Simulation summary

AsLiMn(100) surface (P4/nmm), 9.6 Å thick
functional: r2SCAN
remark: not the ground state
magnetic moment: 1.06 μB per atom

B2 CoFe (Pm-3m), (110) surface, 10.0 Å film
functional: PBE
magnetic moment: 2.26 μB per atom

FeNi2 (Pmmm), (110) surface, 6.0 Å film
functional: PBEsol
magnetic moment: 1.37 μB per atom

Co4Pd3(100) surface (C2/m), 15.6 Å thick
functional: PBEsol
magnetic moment: 1.17 μB per atom

CoNi3HfZrSi4 (P2)
functional: PBEsol
magnetic moment: 0.08 μB per atom

Ni3Pd2(001) surface (Immm), 19.9 Å thick
functional: PBEsol
magnetic moment: 0.56 μB per atom

Cl6FeTi (R3), nanosheet, 1 ML
functional: r²SCAN+rVV10
magnetic moment: 0.50 μB per atom

CdI2-type FeBr2 (P-3m1), sheet, 1 layer
functional: r²SCAN+rVV10
magnetic moment: 1.33 μB per atom

Fe3GaTi2 (P63/mmc)
functional: PBE
remark: doubtful
magnetic moment: 0.54 μB per atom

CoCrSi2 (P21), (001) surface, 4.5 Å film
functional: r2SCAN
magnetic moment: 0.83 μB per atom

AgNi(11-20) surface (P-6m2), 9.6 Å thick
functional: revPBE
remark: doubtful
magnetic moment: 0.21 μB per atom

Co3Ir (Pm-3m)
functional: PBE
magnetic moment: 1.45 μB per atom